Computed values

## Ga2Se2Te (space group I4_1md, tetragonal)
r²SCAN results
computed largest gap near EF: 2.116 eV
computed energy gap between occupied and unoccupied states: 2.116 eV

## Cs2GeAs2 (space group Ibam, orthorhombic), substitutional Te impurity at the As site, 1/12 substitution
LDA results
remark: doubtful: it includes the strain energy of another functional's geometry
substitution energy: -0.1 eV

## HfSiC2 (space group Pmc21)
GW (G0W0@r²SCAN) results
computed band gap: 0.7 eV

## Y5GeTe4 (space group I4/m), (001) surface, 9.0 Å film
HSEsol results
work function: 3.0 eV